Q: What does optB88-vdW give for Cd substituting for In in Ni3InN [Pm-3m] (1 in 8) (remark: doubtful: it includes the strain energy of another functional's geometry)?
A: The substitution energy is -0.07 eV.

Q: What does optB86b-vdW give for Re substituting for Mo (14-fold site) in Ta2Mo3 [I4/mmm] (1 in 15) (remark: doubtful: it includes the strain energy of another functional's geometry)?
A: The substitution energy is -0.35 eV.

Q: What does PET-OMat-S (machine-learned potential) give for a Sn-on-Al substitution (13-fold site) in trigonal IrAl<sub>2</sub> [#157] (1 in 36)?
A: The substitution energy is 1.42 eV.

Q: What does DFT (r2SCAN) give for Sc substituting for Y (16-fold site) in Y3Cu7Zn2 [C2/m] (1 in 9)?
A: The substitution energy is -0.12 eV.